Computed values

We ran PBEsol ΔSCF on r2SCAN+rVV10 geometries on an F atom (bonded to Si of the surface; one of 2 alike) of reacted F2 (split into 2 × F (on Si)) on Si(100)-(2×1), with one OH and one H on each dimer, and every OH on the same side of the row (coverage 0.85 per nm²) (remark: not checked against measurements; other products may be lower) and found that its F 1s core-level shift with respect to F bound to another F in gaseous F2 is -6.84 eV.
When an F atom (bonded to Mo; one of 3 alike) of intact adsorbed MoF6 on clean W(110) (coverage 0.88 × 10¹⁴ cm⁻²) is calculated with r2SCAN ΔSCF on r2SCAN+rVV10 geometries (remark: not checked against measurements; partly dissociated, with a bond stretched by over 18%; at best metastable, as a reacted form is lower), the chemical shift of the fluorine 1s binding energy relative to fluorine bonded to molybdenum in MoF6 vapour, corrected by adding the work function of the adsorbate-free surface is -5.04 eV, the initial-state component of the F 1s binding energy shift with respect to F bound to Mo in gaseous MoF6, vacuum-referenced by adding the adsorbate-free surface's work function is -2.32 eV and the F 1s core-level shift minus its initial-state part, both relative to F bonded to Mo in gas-phase MoF6 and with the adsorbate-free surface work function added is -2.72 eV.
We ran r2SCAN ΔSCF on r2SCAN+rVV10 geometries on an F atom (in C5HF6O2; bonded to C; F-C 1.33 Å; one of 3 alike) of reacted hexafluoroacetylacetone (enol) (split into C5HF6O2 (on Ga and O) and H (on O)) on clean β-Ga2O3(010) surface (coverage 0.73 × 10¹⁴ cm⁻²) (remark: not checked against measurements; the surface is metastable, as it has a lower form; other products may be lower) and found that its F 1s CLS w.r.t. the C-bound F site of gas-phase H(hfac) (heavy-neighbour distance 1.34 Å) is -0.40 eV, its initial-state part of the F 1s shift (relative to F bonded to C in gaseous Hhfac, 1.34 Å from its heavy neighbour) is 0.56 eV and its final-state (screening) part of the F 1s shift (relative to F bonded to C in gaseous Hhfac, 1.34 Å from its heavy neighbour) is -0.96 eV.
When an F atom (bonded to Al of the surface) of reacted NF3 (split into N (on Al and Ni) and 3 × F (on Al)) on bare NiAl (110) substrate (coverage 1.08 × 10¹⁴ cm⁻²) is calculated with r2SCAN ΔSCF on r2SCAN+rVV10 geometries (remark: not checked against measurements; other products may be lower), the chemical shift of the fluorine 1s binding energy relative to fluorine bonded to nitrogen in NF3 vapour, corrected by adding the work function of the adsorbate-free surface is -6.49 eV, the initial-state component of the F 1s binding energy shift with respect to F bound to N in gaseous NF3, vacuum-referenced by adding the adsorbate-free surface's work function is -3.95 eV and the F 1s core-level shift minus its initial-state part, both relative to F bonded to N in gas-phase NF3 and with the adsorbate-free surface work function added is -2.54 eV.
When an F atom (bonded to 3 Hf of the surface) of reacted NF3 (split into FN (on O) and 2 × F (on Hf)) on hydroxylated monoclinic HfO2(-111) surface (2.3 terminal OH/nm², 2.3 bridging OH/nm²) (coverage 0.76 × 10¹⁴ cm⁻²) is calculated with HSE06 ΔSCF on r2SCAN+rVV10 geometries (remark: not checked against measurements; other products may be lower), the E_B(F 1s) − E_B(F 1s, F bonded to N in NF3 gas) is -4.25 eV.
When F on O's site next to F on O's site in alpha-Al2O3 (R-3c) (charge -2, atom: F with 3 Al at 1.78 to 2.16 Å, 1 F at 2.13 Å and 1 O at 2.27 Å, part of the defect) is calculated with HSE06 ΔSCF on r2SCAN geometries (remark: such values missed their lab check, which had only other elements), the F 1s binding energy minus that of fluorine substituting for oxygen in charge state +1 is -3.48 eV.
When a H interstitial in cubic calcium fluoride (charge -1, atom: F with 4 Ca at 2.25 to 2.34 Å, 2.5 Å from the defect) is calculated with PBEsol ΔSCF on r2SCAN geometries (remark: such values missed their lab check, which had only other elements), the F 1s core-level shift relative to the perfect crystal is -0.59 eV.
When an F atom (bonded to C; one of 3 alike) of intact adsorbed CF3COOH on bare RuAl (110) substrate (coverage 1.00 × 10¹⁴ cm⁻²) is calculated with r2SCAN ΔSCF on r2SCAN+rVV10 geometries (remark: not checked against measurements), the chemical shift of the fluorine 1s binding energy relative to fluorine bonded to carbon in CF3COOH vapour, corrected by adding the work function of the adsorbate-free surface is -2.05 eV, the initial-state component of the F 1s binding energy shift with respect to F bound to C in gaseous CF3COOH, vacuum-referenced by adding the adsorbate-free surface's work function is -0.13 eV and the F 1s core-level shift minus its initial-state part, both relative to F bonded to C in gas-phase CF3COOH and with the adsorbate-free surface work function added is -1.92 eV.